An ordered monolayer of the silanetriol C6H8O3Si (O-H* + R-Si(OH)3 → O-Si(OH)2R* + H2O, R = phenyl) on monoclinic ZrO2(-111) hydroxylated to 4.5 bridging OH nm⁻² was studied in rev-vdW-DF2 (remark: not checked against measurements; the silanes aren't cross-linked; a small difference, which magnifies errors; at one density or more, includes a rearrangement of the surface; at one density or more, protons moved, so the layer isn't quite the equation's product), where its reaction energy per added molecule (on going from 2.25 to 4.51 per nm², negative if favourable) equals -0.9 eV.
La on Hf's site in HfO2 in Pca21 (charge +2, spin 3/2, about C1 symmetry, nucleus: O with 1 O at 2.08 Å and 4 Hf at 2.20 to 2.32 Å, 6.33 Å from the atom with the most spin) was studied in HSE06 (remark: a lower, rearranged state exists; the ground state is unsure; the defect's images may have set the spin's place; the electron may be partly the host's own), where its net p spin on the atom (in its PAW sphere) equals 0.340 electrons.
Within rev-vdW-DF2 with HSE06 band edges, Ba on Al's site in Al4Sb3As in P-43m (an ordered alloy, with the pure elements as reservoirs) (remark: not converged with the cell's size; not checked against measurements) is found to have a formation energy with Fermi level in mid gap of 0.87 eV and a most stable charge with Fermi level in mid gap of -1 e.
Within LAK on r2SCAN geometries, an H atom (of a hydroxyl; nearest O at 0.965 and 2.20 Å; its O has Zn at 2.01 Å (which has 5 O), Zn at 2.09 Å (6 O), Zn at 2.40 Å (6 O)) at interstitial H (charge -1; as a hydroxyl; nearest metals Zn at 2.4 Å, Zn at 2.6 Å, Ga at 2.7 Å, In at 2.7 Å and In at 3.0 Å) in amorphous InGaZnO_x (In/Ga/Zn molar ratio 3/2/1) (remark: such values missed their lab check, which had only other elements; a learned potential made the glass; metals trap two of the electrons, and in HSE06 such forms are almost never as stable as charge +1; includes a lasting rearrangement of the glass) is found to have a quadrupole coupling C_Q of ²H of 0.297 MHz and a field-gradient asymmetry η of 0.04.
Within LDA, Ho:ZrO2 in the antipolar Pbca phase, 12.5 cation% Ho, with compensating V_O on 3.12% of O sites (relaxed lattice parameters and positions (zero stress), one Zr28Ho4O62 SQS, no configurational averaging) (remark: not checked against measurements; a more distorted form of the stress-free polar phase is lower) is found to have an energy relative to the polar Pca21 phase of -20.1 meV per formula unit.
Within r2SCAN-D4/SMD//B3LYP-D4 with no outer waters, the aqueous conversion of [Ga(C7H4O3)(H2O)4]⁺ (octahedral, singlet, ligand bound by 1 carboxyl O and 1 phenolic O) to [Ga(C7H5O3)(OH)(H2O)4]⁺ (octahedral, singlet, ligand bound by 1 carboxyl O, protonated at phenolic O) (balanced by liquid water; ligand, in any protonation state: salicylate) (remark: not checked against measurements) is found to have a standard Gibbs energy change at 25 °C of 18.4 kJ/mol.
Within RPBE ΔSCF on r2SCAN+rVV10 geometries, an N atom (bonded to H and 2 C, and to Si of the surface) of intact adsorbed HNEtMe on bare CoSi2(111), ending in a Si-Co-Si trilayer (coverage 0.91 per nm²) (remark: its lab check passed, but had no case like this) is found to have a core-level N 1s binding energy (from the Fermi level, calibrated to one measured line) of 400.64 eV.
Within r2SCAN, S hopping between interstitial positions in tungsten nitride WN in Pm-3m (at the highest saddle point of the 3D migration path, S with 5 N and 4 W neighbors and host N off-site, while at the energy minimum S displaces one N and sits on its site) (remark: rough, from a coarse k-mesh) is found to have a relaxation volume of 12.8 Å³.
Within r2SCAN with half a core hole, an O atom (neighbours Zn at 1.96 Å (which has 4 O), Zn at 1.97 Å (4 O), Zn at 2.07 Å (4 O), In at 2.21 Å (6 O)) in non-crystalline In-Zn oxide of metal composition In:Zn = 1:2 (undefected host, quenched structure no. 5, broadening width 1 eV, energies corrected to reproduce the experimental peak in ZnO) (remark: not checked against measurements; a learned potential made the glass) is found to have a peak cross-section of the O K-edge absorption (1st of 3 peaks) of 1.04 Mb, a peak cross-section of the O K-edge absorption (2nd of 3 peaks) of 1.03 Mb and a peak cross-section of the O K-edge absorption (3rd of 3 peaks) of 0.41 Mb.
An ordered monolayer of the carboxylic acid C12H24O2 (R-COOH → RCOO* + ½ H2, R = undecyl) on clean Rh(111) single-crystal surface (4.6 × 10¹⁴ molecules/cm², 2 per cell) was studied in r2SCAN+rVV10 on rev-vdW-DF2 geometries (remark: not checked against measurements), where its reaction energy per molecule (from the uncoated surface and the gas, negative if favourable) equals -1.89 eV and its work function of the uncoated surface equals 5.25 eV.
diffusion of the Si self-interstitial along the (113) twin boundary in C54 TiSi2 (with a the shortest axis and c the longest) was studied in PBEsol (remark: not checked against measurements), where its migration barrier (along [1-10]) equals 0.57 eV, its migration barrier (in the plane, perpendicular to [1-10]) equals 0.91 eV, its migration barrier in the easiest direction minus the bulk's equals 0.47 eV and its migration barrier in the easiest direction minus the bulk's, plus the segregation energy equals -1.37 eV.
gaseous TiMe2 (name: dimethyltitanium) was studied in binary-encounter-Bethe (BEB) theory on G0W0 levels//ωB97X-D3(BJ) (remark: not checked against measurements), where its total electron-impact ionization cross section at 50 eV equals 11.7 Å², its total electron-impact ionization cross section at 70 eV equals 12.1 Å², its total electron-impact ionization cross section at 100 eV equals 11.6 Å², its total electron-impact ionization cross section at 200 eV equals 9.05 Å², its total electron-impact ionization cross section at 500 eV equals 5.28 Å² and its total electron-impact ionization cross section at 1000 eV equals 3.19 Å².
a near-interfacial V atom occupying one Si site in a stack of SiO2 on the polar planes of 4H-SiC (within the 4H-SiC layer, 1.3 Å from its C-polar (000-1) face adjoining SiO2 at interface 2, site bonded to 4 C) was studied in HSE06 (remark: one site in one model), where its transition level above valence band of 4H-SiC (+1/0) equals 0.93 eV, its transition level below conduction band of 4H-SiC (+1/0) equals 2.20 eV, its transition level above valence band of amorphous SiO2 (+1/0) equals 3.30 eV, its transition level below conduction band of amorphous SiO2 (+1/0) equals 4.17 eV, its transition level above valence band of 4H-SiC (0/-1) equals 2.17 eV and its transition level below conduction band of 4H-SiC (0/-1) equals 0.96 eV.
ZnEt2 adsorbed on hydroxylated α-Al2O3(0001), with 5.1 terminal OH and 5.1 bridging OH per nm² (adsorbed without dissociation, 0.73/nm²) was studied in RPBE-D3//r2SCAN+rVV10 (remark: not checked against measurements), where its adsorption energy (negative if bound) equals -0.62 eV.
the perovskite polymorph of NaTaO3 ((111) film at 0% biaxial strain, space group Pnma, pseudocubic axes a ≤ b ≤ c, single domain at 0 K and fixed strain) was studied in PBEsol (remark: the same calculation in r2SCAN+rVV10 missed its lab check; functionals give different space groups; the soft mode is very sensitive to the pseudopotentials), where its mean static permittivity equals 164, its static permittivity normal to the film equals 150, its static permittivity along a equals 157, its static permittivity along b equals 157 and its static permittivity along c equals 179.
A defect pair of Cd at the Ga position and Mg at the Ga position in wurtzite GaN in P63mc (charge 0, spin 1, about Cs symmetry, nucleus: Ga with 4 N at 1.93 to 1.96 Å, 5.2 Å from the atom with the most spin) was studied in r2SCAN on HSE06 geometries (remark: the isotropic part lacks core polarization; in a test radical the isotropic part was over 25% off the all-electron value), where its isotropic ⁶⁹Ga hyperfine coupling a equals -33.3 MHz and its axial ⁶⁹Ga hyperfine coupling b (A∥ = a + 2b) equals 0.96 MHz.